At the DFT (r2SCAN) level, Pd$_{2}$AgZn (space group No. 123) shows a formation energy of -0.4 eV/atom.